Simulation summary

Task: estimate the r²SCAN result for sodium ferrite [#12].
Answer: maximum local spin moment 3.907 μB
Experimentally, NaFeO2 (β, Pna21) has an ordered moment of 4.2 μB (for Fe, 290 K).

Task: estimate the PBEsol result for Hf2ZrTiS8 [#111] (remark: doubtful).
Answer: harmonic average of the effective mass of holes over crystal directions 0.792 m_e

Q: What does PET-OMat-S (machine-learned potential) give for WO2Cl [P4/mmm] (-0.8% biaxial strain in the (001) plane)?
A: The volume per atom is 18.5 Å^3/atom.

Task: estimate the PBEsol result for rock-salt LuBi [Fm-3m] (+0.8% uniaxial strain along [111]) (remark: without LO-TO splitting).
Answer: top zone-centre optical mode 121 cm^-1

Task: estimate the PET-OMAD-S (machine-learned potential) result for Mg2Cd2S3Se [#65] ((010)-plane biaxial strain: +2%, cell clamped out of plane).
Answer: strain energy per atom 7.951 meV per atom and mean in-plane normal stress in the tension-positive convention 3.119 GPa

Q: What does HSEsol give for Al2SbBi [R3m]?
A: The theoretical minimum direct energy gap is 1.037 eV.

Task: estimate the MACE-MPA-0 (machine-learned potential) result for AgCo3 [#221] (remark: without LO-TO splitting).
Answer: top zone-centre optical mode 222 cm^-1

Q: What does PBE give for TiNiGe2 [#31] (-0.75% uniaxial strain parallel to [100])?
A: The electronic density of states near the Fermi level (within about 0.2 eV) is 0.483 states/eV per atom, the strain energy per atom is 0.346 meV per atom and the uniaxial stress σ (positive in tension) is -1.042 GPa.